Calculated properties

compound	space group	functional	mean distance from the Cu site to its 6 nearest neighbours [Å]
W₂CuMgO₈	P2	DFT (PBE)	2.110
NiCu₃Sb₃As₅	Pm	DFT (PBE)	2.556
CuH4GaO4	P2/m	PBE+D3(BJ)	2.266
SnHfCu₄O₈	P2/m	DFT (PBE)	2.207